## PdPt3As8 (palladium platinum arsenide) in R-3
PBEsol results
bulk modulus B: 149 GPa

## BaPbTi3O8 in Cm
rSCAN results
remark: doubtful: it includes the strain energy of another functional's geometry
E_mix (ref. Pb2Ti3O8 and Ba2Ti3O8, both C2/m): -12.16 meV/atom

## Y2In3Ga3N8 (yttrium indium gallium nitride) in P3m1
PBEsol results
cell volume per atom: 14.5 A^3/atom

## Rb2HgF6 (rubidium mercury fluoride) in Fm-3m
vdW-DF-cx results
remark: doubtful: a missing or small moment may come from starting with too little spin, or none
electronic DOS in a window of about ±0.2 eV centered on the Fermi energy: 0.990 states/eV per atom

## NaSc2BiO6 (sodium scandium bismuth oxide) in R3
r2SCAN+D3(BJ)-ATM results
electron effective mass: 0.74 m₀

## Zn2Mg3S3Se2 in R3m, uniaxial strain ∥ [1-100]: -2.25%, transverse dimensions constant
HSE06 results
computed band gap: 3.17 eV

## Sn2Ge2SSe3 in Pm
HSE06 results
computed band gap: 1.10 eV

## HfGe2 (hafnium germanide) in P6_222, at the lattice parameters of TaGe2
SevenNet-0 (machine-learned potential) results
remark: without LO-TO splitting
highest Γ-point phonon frequency: 212 1/cm

## CdZn2Te3 in Cc, +1.5% biaxial strain in the (001) plane, other dimensions held
PBEsol results
lowest ω_opt(Γ) (< 0 if imaginary): 36.55 1/cm

## PdPbF6 (palladium lead fluoride) in R-3m
PBEsol results
Voigt–Reuss–Hill shear modulus: 16.49 GPa
E_VRH: 45.44 GPa
second-order elastic constant C11: 68.30 GPa
second-order elastic constant C12: 53.65 GPa
second-order elastic constant C13: 48.00 GPa

## K4TlF5 (potassium thallium fluoride) in I4, at the lattice parameters of Rb4TlF5
HISS results
computed direct gap Eg,dir: 6.317 eV

## ScTiIn intermetallic in Cmcm
PBEsol results
computed band gap: 0.00 eV

## Sc4PAsBi2 in P2/m
r2SCAN results
ΔEf: -1.23 eV/atom

## MoCs2OF5 in I4mm, biaxial ε∥ = -1.2%, (001) plane
PBEsol0 results
lowest ω_opt(Γ) (< 0 if imaginary): 42.93 1/cm

## HgAg2GeTe4 in I-42m, biaxial ε∥ = +1%, (100) plane
LAK results
computed band gap: 0.00 eV

## Hf3ZrSn2 intermetallic in P-4m2
LDA results
electronic DOS in a window of about ±0.2 eV centered on the Fermi energy: 0.723 states/eV per atom

## TlNa2AsSe4 in I-42m
PBEsol results
ΔEf: -0.49 eV/atom

## Zr2Ni2Ga intermetallic in Cmmm, at the lattice parameters of Ti2Ni2Ga
vdW-DF3-opt2 results
electronic DOS in a window of about ±0.2 eV centered on the Fermi energy: 0.679 states/eV per atom

## AgZnVSO3 in P1
r2SCAN results
mh* (harmonic average over directions): 1.537 m₀
Voigt–Reuss–Hill shear modulus: 11.81 GPa
E_VRH: 32.46 GPa
maximum zone-centre phonon frequency ω_max of the modelled cell: 869.6 1/cm
E_mix (ref. AgZnVO4 and AgZnVS4, both I-4): -28.88 meV/atom
Poisson's ratio νH in the Hill approximation: 0.374

## CaCu2O4 in Pmna
PBEsol results
cell volume per atom: 12.1 A^3/atom

## Sc3In2YN6 (scandium indium yttrium nitride) in P2/m
PBEsol results
Debye temperature from elastic constants: 633.0 K

## V4NiPd in Cmmm, +1.5% biaxial strain in the (001) plane
WC results
electronic DOS in a window of about ±0.2 eV centered on the Fermi energy: 1.082 states/eV per atom

## wurtzite GaN in P63mc, +6.75% shear strain between [1-100] and [11-20]
LDA results
strain energy per atom: 17.47 meV/atom
τ: 7.431 GPa

## AlIn3N4 in Pm-3m
PBEsol results
lowest ω_opt(Γ) (< 0 if imaginary): -224.8 1/cm